Simulation summary

transition-state theory on r2SCAN+rVV10 run on clean TiN(100) surface, MoCl5 adsorbed on a full inhibitor layer of pivalic acid (bound by tBuCOOH → C5H9O2* + ½ H2; 3.9 per nm²), less one molecule per cell,, supercell area 1.78 nm², p_gas = 10 Pa (remark: not checked against measurements; each molecule is taken to wait as the bound ion; the adsorbed precursor is ionized, so this holds only at about one per cell; with estimated vibrations) finished: common logarithm of the fraction of sites occupied by the intact molecule at equilibrium at 400 °C, disregarding reactions = -0.8
transition-state theory on ωB97M-V//r2SCAN+rVV10 run on SiOCH, modeled as methylated amorphous SiO₂ with 2.8 Si-CH₃ and 1.4 OH per nm², Hf(NO3)4 adsorbed, supercell area 1.45 nm², p_gas = 10 Pa (remark: not checked against measurements; one patch of a glass that a learned potential made; the slab may have a lower form) finished: common logarithm of the fraction of sites occupied by the intact molecule at equilibrium at 250 °C, disregarding reactions = -5.6
transition-state theory on optB88-vdW//r2SCAN+rVV10 run on bare W(110) slab, bis(ethylbenzene)molybdenum adsorbed on a full inhibitor layer of butanal (bound by butanal → C4H7O* + ½ H2; 4.0 per nm²), supercell area 1.48 nm², p_gas = 10 Pa (remark: not checked against measurements; with estimated vibrations) finished: common logarithm of the fraction of sites occupied by the intact molecule at equilibrium at 250 °C, disregarding reactions = -5.6
transition-state theory on optB88-vdW//r2SCAN+rVV10 run on bare Cu(111) slab, tricarbonyl(trimethylenemethane)ruthenium adsorbed on a full inhibitor layer of trichloro(propyl)silane (bound by Si(nPr)Cl3 → SiC3H7Cl2* + Cl*; 2.0 per nm²), supercell area 1.48 nm², p_gas = 10 Pa (remark: not checked against measurements; with estimated vibrations) finished: common logarithm of the fraction of sites occupied by the intact molecule at equilibrium at 250 °C, disregarding reactions = -7.9